Calculated properties

Compound  Space group  Case  Method  Remark  Result
ordered W0.25Mo0.75O3  -  two-dimensional (2D) nanosheet, strained +2% along both in-plane axes  r²SCAN  -  average nearest-neighbor distance 1.771 Å; vertical distance between the top and bottom atoms 6.206 Å; shortest bond length from Mo to its first coordination sphere 1.667 Å; largest Mo–ligand distance in the first coordination shell 2.193 Å
TiSnF8  -  two-dimensional (2D) nanosheet, strained +2% along both in-plane axes  GGA-PBE  -  average nearest-neighbor distance 1.900 Å; vertical distance between the top and bottom atoms 3.789 Å; shortest bond length from F to its first coordination sphere 1.779 Å; largest F–ligand distance in the first coordination shell 2.132 Å
RuCoNi  #11  biaxially strained by +1.5% in the (100) plane, cell otherwise fixed  GGA-PBEsol  -  average nearest-neighbor distance 2.503 Å; shortest bond length from Co to its first coordination sphere 2.502 Å; largest Co–ligand distance in the first coordination shell 2.594 Å
MnFeCoNi  #47  using the MnFePtNi cell parameters  GGA-PBE  -  average nearest-neighbor distance 2.629 Å; mean Co-site bond distance (CN = 12) 2.648 Å
Cd3In2GeO8  #8  uniaxially strained by -3% along [100], zero transverse strain  DFT-LDA  -  average nearest-neighbor distance 1.999 Å; shortest bond length from O to its first coordination sphere 1.756 Å; largest O–ligand distance in the first coordination shell 2.202 Å
WTeO6  #148  biaxially strained by +3% in the (0001) plane, cell otherwise fixed  GGA-PBE  -  average nearest-neighbor distance 1.923 Å; shortest bond length from W to its first coordination sphere 1.922 Å; largest W–ligand distance in the first coordination shell 1.922 Å
CoVO4  #65  biaxially strained by +1% in the (010) plane, cell otherwise fixed  GGA-PBEsol  -  average nearest-neighbor distance 1.872 Å; shortest bond length from V to its first coordination sphere 1.886 Å; largest V–ligand distance in the first coordination shell 1.896 Å
Si2CGe  #115  uniaxially strained by +2% along [110], zero transverse strain  r²SCAN  -  average nearest-neighbor distance 2.123 Å; shortest bond length from Ge to its first coordination sphere 2.302 Å; largest Ge–ligand distance in the first coordination shell 2.315 Å
TaNb2VO10  Pm  +1.5% uniaxial strain along [100], other dimensions held  r²SCAN+D3(BJ)  -  average nearest-neighbor distance 1.818 Å; shortest bond length from Ta to its first coordination sphere 1.810 Å; largest Ta–ligand distance in the first coordination shell 2.155 Å
MgCdZn2S4  #156  uniaxially strained by -3% along [0001], zero transverse strain  GGA-PBE  -  average nearest-neighbor distance 2.373 Å; shortest bond length from Mg to its first coordination sphere 2.420 Å; largest Mg–ligand distance in the first coordination shell 2.427 Å
BiSbTe3  -  two-dimensional (2D) nanosheet  GGA-PBEsol  -  average nearest-neighbor distance 3.034 Å; vertical distance between the top and bottom atoms 7.422 Å; a-axis length 4.281 Å; average distance from the Te site to its first coordination shell 3.093 Å
RuCo  #164  using the RuRh cell parameters  GGA-PBE  -  average nearest-neighbor distance 2.629 Å; mean Co-site bond distance (CN = 12) 2.691 Å
CeLaTe6  -  two-dimensional (2D) nanosheet, strained +0.5% along both in-plane axes  GGA-PBEsol  -  average nearest-neighbor distance 3.156 Å; vertical distance between the top and bottom atoms 9.143 Å; shortest bond length from La to its first coordination sphere 3.237 Å; largest La–ligand distance in the first coordination shell 3.351 Å
Ti3Co3Ge2Si  #174  biaxially strained by +2% in the (0001) plane, cell otherwise fixed  GGA-PBEsol  -  average nearest-neighbor distance 2.429 Å; shortest bond length from Ti to its first coordination sphere 2.582 Å; largest Ti–ligand distance in the first coordination shell 2.710 Å
In3AlP2As2  Cm  +2% biaxial strain in the (001) plane, other dimensions held  GGA-PBEsol  -  average nearest-neighbor distance 2.516 Å; shortest bond length from In to its first coordination sphere 2.559 Å; largest In–ligand distance in the first coordination shell 2.683 Å
Ba2LaTaO6  #12  biaxially strained by +2% in the (001) plane, cell otherwise fixed  GGA-PBEsol  -  average nearest-neighbor distance 2.197 Å; shortest bond length from Ta to its first coordination sphere 2.017 Å; largest Ta–ligand distance in the first coordination shell 2.020 Å
AuSb2GaTe5  #164  +4.5% shear, axes [0001] and [1-100]  rVV10  -  average nearest-neighbor distance 2.985 Å; shortest bond length from Te to its first coordination sphere 2.898 Å; largest Te–ligand distance in the first coordination shell 3.233 Å
SrGeS3  R3m  on the lattice of SrSnS3  GGA-PBEsol  -  average nearest-neighbor distance 2.736 Å; mean Ge-site bond distance (CN = 6) 2.682 Å
MgO  Fm-3m  +3% biaxial strain in the (001) plane, other dimensions held  GGA-PBEsol  -  average nearest-neighbor distance 2.105 Å; shortest bond length from O to its first coordination sphere 2.105 Å; largest O–ligand distance in the first coordination shell 2.168 Å
BaSrTiPbO6  #25  biaxially strained by +2.4% in the (001) plane, cell otherwise fixed  r²SCAN  -  average nearest-neighbor distance 2.129 Å; shortest bond length from Ba to its first coordination sphere 2.873 Å; largest Ba–ligand distance in the first coordination shell 3.124 Å
Sr3Zr2NbO9  #164  uniaxial strain ε = +1.5% along [11-20]  GGA-PBE  doubtful: the cell may not be fully relaxed  average nearest-neighbor distance 2.213 Å; shortest bond length from Sr to its first coordination sphere 2.875 Å; largest Sr–ligand distance in the first coordination shell 2.976 Å
Ba2SnTiO6  P4/mmm  +4.5% shear strain between [100] and [001]  GGA-PBE  -  average nearest-neighbor distance 2.189 Å; shortest bond length from O to its first coordination sphere 1.995 Å; largest O–ligand distance in the first coordination shell 2.109 Å
Tl2MnCoBr6  #164  biaxially strained by +2.25% in the (0001) plane, cell otherwise fixed  GGA-PBE  -  average nearest-neighbor distance 2.775 Å; shortest bond length from Tl to its first coordination sphere 3.419 Å; largest Tl–ligand distance in the first coordination shell 3.855 Å
TaVS2Se2  P3m1  on the lattice of TaReS2Se2  PBE+D3(BJ)  -  average nearest-neighbor distance 2.455 Å; mean V-site bond distance (CN = 6) 2.438 Å